First-principles data

r2SCAN + harmonic transition-state theory gives F_i migration in Nb (space group Im-3m) (at 1 bar F2, assuming a dilute solution and no compound formation) (remark: not checked against measurements; beyond the dilute limit, so only a formal value) a log10 of the permeability in atoms/(m s) (100 °C) of 41.5, a log10 of the permeability in atoms/(m s) (400 °C) of 31.0 and a log10 of the permeability in atoms/(m s) (800 °C) of 26.2.